First-principles data

According to DFT-r2SCAN, YIn(PO4)2 (I-4m2) (remark: signs depend on the cell's orientation) has an electrons' part of the Pockels coefficient (r51) of -0.02 pm/V and an electrons' part of the Pockels coefficient (r13) of -0.02 pm/V.
At the DFT-r2SCAN level, SrPt2O6 (P-31m) (at 300 K) (remark: metallic, and in good metals electrons carry most of the heat; the lattice part leaves out scattering by electrons, so may be too high) shows a lattice thermal conductivity of 7.3 W/(m K), an isotopically pure lattice thermal conductivity of 7.3 W/(m K), a lattice thermal conductivity in 100 nm grains of 5.2 W/(m K), a lattice thermal diffusivity of 3.2 mm²/s, an isochoric heat capacity of 2.25 MJ/(m³ K) and a heat capacity weighted anharmonic linewidth percent of frequency of 1.3.
At the DFT-r2SCAN level, Nb4Ni2C (Fd-3m) shows a mean phonon frequency (Nb) of 182 cm-1, a mean phonon frequency (Ni) of 183 cm-1 and a mean phonon frequency (C) of 605 cm-1.
At the DFT-r2SCAN level, TiMnCoGe (#216) (temp. 600 K) shows a lattice thermal conductivity of 16 W/(m K), an isotopically pure lattice thermal conductivity of 17 W/(m K), a lattice thermal conductivity in 100 nm grains of 13 W/(m K), a lattice thermal diffusivity of 4.7 mm²/s, an isochoric heat capacity of 3.35 MJ/(m³ K) and a heat capacity weighted anharmonic linewidth percent of frequency of 0.52.
At the HSE06 + SOC level, electrons in Tl3TaSe4 (I-43m) shows a highest power factor over relaxation time (with a coefficient of at least 100 microvolt per K, 300 K) of 5.6 ×10¹⁰ W/(m K² s).
At the r²SCAN + SOC level, electron carriers in PbZrO3 (#32) shows a Seebeck coefficient at 300 K (doping 1e+18 per cm³) of -476 μV/K, a Seebeck coefficient at 300 K (doping 1e+19 per cm³) of -282 μV/K, a Seebeck coefficient at 300 K (doping 1e+20 per cm³) of -114 μV/K and a Seebeck coefficient at 300 K (doping 1e+21 per cm³) of -28 μV/K.
At the DFT-r2SCAN level, SmN (Fm-3m) shows a nearest neighbours (Sm–N) of 2.53 Å.
At the r²SCAN and HSE06 level, CsO3 (#14) shows a strongest infrared line of 868 cm-1, a strongest infrared line's intensity of 455 km/mol, a total infrared intensity of 764 km/mol and a highest polar longitudinal frequency of 1081 cm-1.
At the r²SCAN+rVV10 level, GeOSe (#14) (temp. 300 K) shows a frequency below which heat is carried (50%) of 72 cm-1 and a frequency below which heat is carried (90%) of 221 cm-1.
At the DFT-r2SCAN level, Cd4ZnO5 (#160) shows a percent change of axes for 1 percent of volume (a) of 0.41 and a percent change of axes for 1 percent of volume (c) of 0.18.
According to r²SCAN+rVV10, ZrSnSe4 (#44) (temp. 300 K) has a median speed (heat carriers along the best direction) of 1.9 km/s and a median lifetime (heat carriers along the best direction) of 13 ps.
According to r²SCAN+U and HSE06, MnInCr2O6 (#1) has a largest shear thickness coupling k2 of 4.4 %, a largest clamped film e31f of 0.89 C/m² and a largest harvesting figure of 7.5 GPa.
According to r²SCAN+rVV10, Ba2SnTe2S2 (#11) (temp. 300 K) has a median free path (heat carriers) of 14 nm, a median speed (heat carriers) of 1.6 km/s and a median lifetime (heat carriers) of 7.8 ps.
According to DFT-r2SCAN, Heusler Ni2ZnGe has a mean on site force constant (Ni) of 78 N/m, a mean on site force constant (Zn) of 130 N/m and a mean on site force constant (Ge) of 131 N/m.
At the r²SCAN+U level, WMoO4 (#65) shows a mean on site force constant (W) of 490 N/m, a mean on site force constant (Mo) of 374 N/m and a mean on site force constant (O) of 236 N/m.
According to r²SCAN + SOC, holes in BaAs2O6 (C2/c) has a Seebeck coefficient at 300 K (doping 1e+18 per cm³) of 670 μV/K, a Seebeck coefficient at 300 K (doping 1e+19 per cm³) of 471 μV/K, a Seebeck coefficient at 300 K (doping 1e+20 per cm³) of 274 μV/K and a Seebeck coefficient at 300 K (doping 1e+21 per cm³) of 90 μV/K.